r²SCAN+U predicts that Y3CuO6 (space group P-1) has a formation energy per atom of -3.12 eV/atom.

DFT (r2SCAN) predicts that SmTiO2N (space group Pc) has a formation energy per atom of -2.98 eV/atom.

DFT (r2SCAN) predicts that Cu2CdSn3S8 (space group R-3m) (no spin) has a formation energy per atom of -0.53 eV/atom.

r²SCAN+rVV10 gives PdRuSi2Te2 (space group P21/c) a formation energy per atom of -0.33 eV/atom.

rev-vdW-DF2 gives Sb2AsI9Br6Cl18 (space group P-1) a formation energy per atom of -0.42 eV/atom.

r²SCAN+rVV10 predicts that CuIrTe4 (space group R-3) (spin-restricted) has a formation energy per atom of -0.18 eV/atom.

hybrid DFT (HSE06) predicts that AcWN3 (space group R3c) has a formation energy per atom of -1.00 eV/atom.

DFT (r2SCAN) gives Ca5Sb3 (space group P63/mcm) a formation energy per atom of -1.18 eV/atom.

DFT (r2SCAN) gives NaRhO3 (space group R-3) a formation energy per atom of -1.12 eV/atom.

DFT (r2SCAN) gives BiMg2TaO6 (space group R3) a formation energy per atom of -2.57 eV/atom.

DFT (r2SCAN) gives NdCo2Al (space group R-3m) a formation energy per atom of -0.18 eV/atom.

DFT (r2SCAN) predicts that Hg2Ta2O7 (space group Imma) has a formation energy per atom of -2.12 eV/atom.

DFT (r2SCAN) predicts that HfZrCS (space group P-3m1) has a formation energy per atom of -1.52 eV/atom.

r²SCAN+rVV10 predicts that Rh4SbAs3 (space group Pm) has a formation energy per atom of -0.52 eV/atom.

DFT (r2SCAN) gives Y3NiAl3TiO12 (space group Ia-3) a formation energy per atom of -3.34 eV/atom.

DFT (r2SCAN) predicts that Ca2BiNbO6 (space group R3) has a formation energy per atom of -2.71 eV/atom.

r²SCANh gives Li7BiS2 (space group C2/m) a formation energy per atom of -1.11 eV/atom.

DFT (r2SCAN) predicts that SrRuO4 (space group I41/amd) has a formation energy per atom of -1.78 eV/atom.

DFT (r2SCAN) gives orthorhombic GdTiO3 a formation energy per atom of -3.49 eV/atom.

DFT (r2SCAN) predicts that La2W2O9 (space group P21/c) has a formation energy per atom of -3.04 eV/atom. Measurements on La2W2O9 (P-1) find a formation enthalpy of -3707 kJ/mol.

DFT (r2SCAN) gives AcZr35 (space group P-6m2) a formation energy per atom of 0.05 eV/atom.

hybrid DFT (HSE06) gives IrVO4 (space group I41md) a formation energy per atom of -1.67 eV/atom.

DFT (r2SCAN) gives Al3GeS2 (space group P3m1) a formation energy per atom of -0.59 eV/atom.

DFT (r2SCAN) predicts that Ba3SrZr2Nb2O12 (space group R-3) has a formation energy per atom of -3.25 eV/atom.